Simulation summary

We ran HSE06//r2SCAN+rVV10 on the removal of one surface atom as H2O(g) on initially clean α-Al2O3(0001) surface after adsorption of 5.1 HF molecules per nm² (surface unit cell of 1.37 nm²) (remark: not checked against measurements; a rebuilt layer, which a real surface needn't reach; an upper bound) and found that its removal energy at the easiest site found, with any ligands taken from the surface is 2.36 eV.
We ran RPBE//r2SCAN+rVV10 on the removal of one surface atom as CuCl(g) on Cl adsorbed on clean Cu(110), coverage 2.8 nm⁻² (surface unit cell of 0.72 nm²) (remark: not checked against measurements; an upper bound) and found that its removal energy at the easiest site found, with any ligands taken from the surface is 2.77 eV.
When the removal of one surface atom as SiCl2(g) on Si(100)-(2×1), with one OH and one H on each dimer, and every OH on the same side of the row, after replacing 1.7 OH per nm² by Cl (1.18 nm² cell) is calculated with rev-vdW-DF2//r2SCAN+rVV10 (remark: not checked against measurements; an upper bound), the removal energy at the easiest site found, with any ligands taken from the surface is 5.39 eV.
When the removal of one surface atom as Ru(g) on H-adsorbed RuAl(110) (θ = 4.0 H/nm², initially adsorbate-free surface) (surface unit cell of 1.00 nm²) is calculated with RPBE//r2SCAN+rVV10 (remark: not checked against measurements; an upper bound; r2SCAN+rVV10's magnetism here may be an artefact), the removal energy at the easiest site found, with any ligands taken from the surface is 6.72 eV.
We ran r2SCAN+rVV10 on the removal of one surface atom as AlF3(g) on F adsorbed on clean Al(111), coverage 4.8 nm⁻² (surface unit cell of 0.83 nm²) (remark: not checked against measurements; a rebuilt layer, which a real surface needn't reach; an upper bound) and found that its removal energy at the easiest site found, with any ligands taken from the surface is 1.89 eV.
When the removal of one surface atom as GaCl3(g) on initially bare a-InGaZnO4 with 7.7 HCl adsorbed per nm² (surface unit cell of 1.16 nm²) is calculated with HSE06//r2SCAN+rVV10 (remark: not checked against measurements; a rebuilt layer, which a real surface needn't reach; an upper bound; one patch of a glass that a learned potential made), the removal energy at the easiest site found, with any ligands taken from the surface is 3.27 eV.
We ran r2SCAN+rVV10 on the removal of one surface atom as SiCl(g) on (100)-(2×1) Si0.5Ge0.5 with a single H on each dimer atom, after trading 1.6 H per nm² for Cl (surface unit cell of 1.23 nm²) (remark: not checked against measurements; an upper bound; one random arrangement of the alloy) and found that its removal energy at the easiest site found, with any ligands taken from the surface is 5.77 eV.
We ran rev-vdW-DF2//r2SCAN+rVV10 on the removal of one surface atom as TaF5(g) on restructured amorphous Ta2O5 surface bearing OH groups following uptake of 4.7 HF per nm² (surface unit cell of 1.27 nm²) (remark: not checked against measurements; a rebuilt layer, which a real surface needn't reach; an upper bound; one patch of a glass that a learned potential made) and found that its removal energy at the easiest site found, with any ligands taken from the surface is 4.25 eV.
We ran HSE06//r2SCAN+rVV10 on the removal of one surface atom as SiF(g) on 4H-SiC(0001), with one H on each top Si atom, after replacing 6.1 H per nm² by F (surface unit cell of 0.98 nm²) (remark: not checked against measurements; an upper bound; on the hexagonally stacked one of this polytype's two terraces) and found that its removal energy at the easiest site found, with any ligands taken from the surface is 9.55 eV.
When the removal of one surface atom as Ir(g) on H adsorbed on clean Ir(100), coverage 0.9 nm⁻² (surface unit cell of 1.18 nm²) is calculated with rev-vdW-DF2//r2SCAN+rVV10 (remark: not checked against measurements; an upper bound), the removal energy at the easiest site found, with any ligands taken from the surface is 8.52 eV.
When the removal of one surface atom as PtI4(g) on I adsorbed on clean Pt(111), coverage 11.2 nm⁻² (surface unit cell of 0.80 nm²) is calculated with rev-vdW-DF2//r2SCAN+rVV10 (remark: not checked against measurements; a rebuilt layer, which a real surface needn't reach; an upper bound), the removal energy at the easiest site found, with any ligands taken from the surface is 2.40 eV.
We ran rev-vdW-DF2//r2SCAN+rVV10 on the removal of one surface atom as TiF4(g) on rearranged form of fluorinated rutile TiO2(110), with terminal F and bridging F, after adsorbing 0.9 HF per nm² (1.15 nm² cell) (remark: not checked against measurements; an upper bound; sensitive to the slab's thickness) and found that its removal energy at the easiest site found, with any ligands taken from the surface is 2.20 eV.
We ran rev-vdW-DF2//r2SCAN+rVV10 on the removal of one surface atom as Ag(g) on I adsorbed on clean Ag(111), coverage 10.4 nm⁻² (surface unit cell of 0.86 nm²) (remark: not checked against measurements; a rebuilt layer, which a real surface needn't reach; an upper bound) and found that its removal energy at the easiest site found, with any ligands taken from the surface is 2.78 eV.
When the removal of one surface atom as HfBr4(g) on initially bare amorphous HfO2, after replacing 2.5 O per nm² by 2 Br each (1.20 nm² cell) is calculated with HSE06//r2SCAN+rVV10 (remark: not checked against measurements; a rebuilt layer, which a real surface needn't reach; an upper bound; one patch of a glass that a learned potential made), the removal energy at the easiest site found, with any ligands taken from the surface is 4.71 eV.
We ran RPBE//r2SCAN+rVV10 on the removal of one surface atom as Mo(g) on Br adsorbed on clean Mo(110), coverage 3.6 nm⁻² (surface unit cell of 0.84 nm²) (remark: not checked against measurements; an upper bound) and found that its removal energy at the easiest site found, with any ligands taken from the surface is 6.75 eV.
When the removal of one surface atom as InF(g) on initially bare InP(110), after adsorbing 8.2 F per nm² (1.47 nm² cell) is calculated with rev-vdW-DF2//r2SCAN+rVV10 (remark: not checked against measurements; a rebuilt layer, which a real surface needn't reach; an upper bound), the removal energy at the easiest site found, with any ligands taken from the surface is 2.94 eV.